First-principles data

| crystal | space group | method | remark | computed bandgap energy [eV] |
|---|---|---|---|---|
| Y2BiOsO8 | Cmmm | HSE06 | - | 0.0 |
| thallium silver cadmium chloride TlAg₂CdCl₈ | P2/m | HSE06 | - | 0.6 |
| lithium hafnium oxide Li₆Hf₂O₇ | C2/c | HSE06 | - | 5.9 |
| C₅H₆AgClN₂O₄ | P-1 | r2SCAN+rVV10 | - | 3.0 |
| potassium erbium bismuth telluride K₃Er₂BiTe₆ | C2/m | HSE06 | 4f levels left out | 2.7 |
| barium chromium zirconium oxide Ba₂CrZrO₆ | I4/mmm | HSE06 | - | 1.8 |
| Eu(NO₃)₃ | P2₁/c | r2SCAN+rVV10 | - | 0.3 |
| Ba3Sr5Cu5Co3O24 | P1 | HSE06 | - | 0.0 |
| intermetallic La₂CoCuZn | P2₁/m | r2SCAN | - | 0.0 |
| LiLa4Cd3 | I4/mmm | r2SCAN | - | 0.0 |
| V2WBr12 | C2/m | HSE06 | - | 1.6 |
| intermetallic Mg₂CrPd₈ | C2/m | r2SCAN | - | 0.0 |
| vanadium rhodium silicide VRhSi | Pnma | HSE06 | - | 0.0 |
| KPb₂IO₆ | P2₁/c | HSE06 | - | 4.3 |
| MgCuAs | P63mc | HSE06 | - | 0.3 |
| Cu3Cr4S8 | R3m | HSE06 | - | 0.0 |
| yttrium manganese indium sulfide Y₃MnInS₇ | P6₃ | r2SCAN | - | 1.9 |
| Cs₂PdAt₂Cl₄ | I4/mmm | HSE06 | - | 1.4 |
| YSe₃O₉ | Cc | HSE06 | - | 1.9 |
| strontium scandium arsenide Sr₃ScAs₃ | Cmce | HSE06 | - | 1.9 |
| magnesium platinum gallium silicide Mg₃PtGa₃Si₂ | P-62m | r2SCAN | - | 0.0 |
| intermetallic Y₂Pt₄Zn₃Ga | P-4m2 | r2SCAN | - | 0.0 |
| potassium silver magnesium bromide KAgMgBr₄ | P2₁/m | HSE06 | - | 4.2 |
| AcOsH5 | Cmcm | HSE06 | - | 2.6 |